Computed values

We ran r2SCAN+rVV10 on a C atom (in C3H10N, which has no bond to the surface; bonded to 3 H and N) of reacted HNEtMe (turned into C3H10N (with H from the slab, with no bond to the surface)) on α-quartz SiO2(0001) with 9.7 geminal silanols per nm² (coverage 0.70 per nm²) (remark: other products may be lower) and found that its bond distance R(C–H) is 1.09 Å, its bond distance R(C–N) is 1.47 Å and its height h above the top non-H atom of the adsorbate-free slab is 2.2 Å.